Calculated properties

r²SCAN gives Co3 Mg1 Sc4 [P4/mmm, #123] a 3d orbital population per Sc atom (occupied states) of 2.0, an occupied Sc 3d band centre relative to E_F of -1.57 eV, a 3d orbital population per Co atom (occupied states) of 7.9 and an occupied Co 3d band centre relative to E_F of -1.76 eV.